crystal & space group & system & functional & remark & static dielectric constant & measured \\
\hline
Al6As5Sb & P3m1 & - & GGA-PBEsol & doubtful & 12 & - \\
SrLa$_2$TiO$_6$ & R$\bar{3}$ & - & GGA-PBEsol & - & 39 & - \\
NaTaF6 & P42/mcm & - & r²SCAN & - & 11 & - \\
MgIn$_2$GeN$_4$ & I$\bar{4}$2m & - & GGA-PBEsol & doubtful & 12 & - \\
ScAlN$_2$ & C2/m & - & GGA-PBEsol & - & 41 & - \\
cubic sodium selenoantimonate & I$\bar{4}$3m & at p = 1.5 GPa & GGA-PBEsol & doubtful & 13 & - \\
Au$_3$TaS$_3$Te & R3m & - & GGA-PBEsol & doubtful & 9 & - \\
RbLuTe2 & P63/mmc & - & GGA-PBEsol & - & 13 & - \\
Bi$_2$CN$_2$O$_2$ & P6$_3$/mmc & - & GGA-PBEsol & - & 32 & - \\
ZrO2 & Pca21 & - & GGA-PBEsol & - & 26 & ZrO2 (phase not stated): static permittivity = 25 (approximate value) \\
CsHTe & P21/m & - & PBEsol+D4 & - & 6 & - \\
LiBi$_4$Nb$_3$O$_{14}$ & C2/c & - & r2SCAN+D3(BJ) & - & 75 & - \\
RbAuF$_6$ & R$\bar{3}$m & - & GGA-PBEsol & - & 5 & - \\
LaSO & Cmce & under +3.6% shear between [100] and [001] & GGA-PBEsol & - & 16 & - \\
RbUO$_3$Cl & P2$_1$/m & uniaxial strain ε = +1% along [100] & r²SCAN & - & 10 & - \\
MgIn$_2$Se$_2$Te$_2$ & C2 & - & GGA-PBEsol & doubtful & 11 & - \\